First-principles data

PET-OMat-S (machine-learned potential) predicts that a neutral Hf-on-Ta antisite in HfTaB4 [P6/mmm] (54-atom cell, from the pure elements) has a defect formation enthalpy ΔH<sub>f</sub> of -1.2 eV.
mBEEF gives a neutral S vacancy (site 3 of 4) in Ta2NbWS8 [P-6m2] (36-atom cell, from the pure elements) (remark: doubtful: it includes the strain energy of another functional's geometry) a defect formation enthalpy ΔH<sub>f</sub> of 2.2 eV.
mBEEF gives neutral Se on the Cd site (site 5 of 8) in Cd<sub>4</sub>SSe<sub>3</sub> [Pm] (supercell size: 32 atoms, reference: pure elements) (remark: doubtful: it includes the strain energy of another functional's geometry) a defect formation enthalpy ΔH<sub>f</sub> of 3.4 eV.
DFT-r2SCAN predicts that a neutral Ba interstitial in Ba2MgB2S6 [C2/m] (33-atom cell, from the pure elements) (remark: doubtful: two programs disagree under PBEsol) has a defect formation enthalpy ΔH<sub>f</sub> of -0.6 eV.